Calculated properties

otherwise clean silicon(001)-2×1, strained by +1.5% in-plane, reaction GeH3* → GeH2* + H* (decomposition of an adsorbed fragment; the group's H moves to a surface Si atom that is three or more bonds from its site, and its Ge atom bonds to a surface Si atom that is two bonds from its site) at the two atoms of one dimer (Si-GeH3 and Si-H), 2.44 nm² cell
functional: r²SCAN+rVV10
new H-Si bond length in the product: 1.49 angstrom
new Ge-Si bond length in the product: 2.47 angstrom

otherwise clean Si₀.₅Ge₀.₅(001)-(2×1) strained to the Si lattice constant (−2.0%), reaction GeH2* → GeH* + H* (decomposition of an adsorbed fragment; the group's H moves to a surface Si atom that is two bonds from its site) bridging the two atoms of one dimer (Si and Si), 2.36 nm² cell
functional: r²SCAN+rVV10
remark: one random arrangement of the alloy
new H-Si bond length in the product: 1.49 angstrom